Simulation summary

Formula & Space group & Functional & Result \\
\hline
Al12Pd6Sr & R-3m & DFT (r2SCAN) & maximum ρλ over the transport axes 57.5 ×10⁻¹⁶ Ω m² \\
Ag3NaF4 & Pmmn & DFT (r2SCAN) & m_h* along a 0.89 m₀; effective hole mass parallel to b 10 m₀; hole effective mass along the c axis 30 m₀ \\